DD-RSH-CAM gives Cu replacing Zn (CuZn) in zincblende zinc selenide (F-43m, cubic) (remark: a further charge may be stable; this method missed its lab check) a highest stable charge state of 0.00 e and a minimum stable charge q_min of -1 e. HSE06 predicts that C replacing Hf (CHf) in ferroelectric orthorhombic hafnium oxide (remark: a further charge may be stable; the carriers may be the host's own; a charge may not be stable) has a highest stable charge state of 4 e. DD-RSH-CAM gives K in an interstitial position (K_{i}) in polar orthorhombic zirconia (remark: a lower state may be missing; the carriers may be the host's own; a further charge may be stable; this method missed its lab check) a highest stable charge state of 1 e and a minimum stable charge q_min of 0.00 e. r²SCAN with HSE06 band edges predicts that N replacing C (NC) in 4H-silicon carbide (Wyckoff 2b site, 4-fold coordinated by Si, mean neighbour distance 1.88 Å) (remark: this method missed its lab check) has a highest stable charge state of 1 e and a minimum stable charge q_min of 0.00 e. r²SCAN+rVV10 with HSE06 band edges predicts that Si on Zn's site in ZnTe (F-43m) has a highest stable charge state of 2 e. r²SCAN with HSE06 band edges gives As replacing Si (AsSi) in alpha-quartz silica (P3221, trigonal) (remark: this method missed its lab check) a highest stable charge state of 1 e and a minimum stable charge q_min of -1 e. HSE06 predicts that Er replacing Zr (ErZr) in tetragonal zirconium silicate (I41/amd, tetragonal) (remark: a lower state may be missing; a further charge may be stable; not checked against measurements) has a highest stable charge state of 1 e and a minimum stable charge q_min of -1 e. HSE06 gives Li in an interstitial position (Li_{i}) in wurtzite beryllium oxide (remark: a lower state may be missing; a further charge may be stable; this method missed its lab check) a highest stable charge state of 1 e and a minimum stable charge q_min of 0.00 e.